GAM gives Sc4Ru3Pd (I41/amd) a volume per atom of 17 Å³/atom.
PET-MAD-S 1.6 (machine-learned potential) predicts that monoclinic W3Zr3C5 (Cm, #8) has a volume per atom of 13 Å³/atom.